- Ba2CaS3 [Immm]: PET-OMAD-S (machine-learned potential) (remark: without LO-TO splitting) highest zone-center phonon 229 cm-1
- AlBN2 [Pc], +1.5% uniaxial strain along [001]: r2SCAN+rVV10 lattice constant a 3.115 Å, lattice constant b 5.544 Å, lattice constant c 4.820 Å, density 3.037 g/cm³, mean distance to the nearest neighbour 1.571 Å, shortest distance from Al to its first shell of neighbours 1.840 Å
- Ba2CrVSO5 [I4mm], on the lattice of Ba2CrNbSO5: WC calculated band gap 0.21 eV
- HfSn2Se6 [R-3], +3.6% uniaxial strain along [11-20]: rev-vdW-DF2 density of states within about 0.2 eV of the Fermi level 0.331 states/eV per atom, energy relative to the unstrained cell 7.568 meV/atom, uniaxial stress, positive in tension 2.349 GPa